Computed values

Compound; Space group; System; Method; Remark; Initial-state part of the Hf 4f shift (relative to Hf on Al's site at charge +1) [eV]
alpha-Al2O3; R-3c; Ge on Al's site next to Hf on Al's site, charge -2, atom: Hf with 6 O at 1.98 to 2.21 Å, part of the defect; r2SCAN ΔSCF; "such values missed their lab check, which had only other elements; the frozen core may make Hf's shifts 10 to 20% too large"; -2.42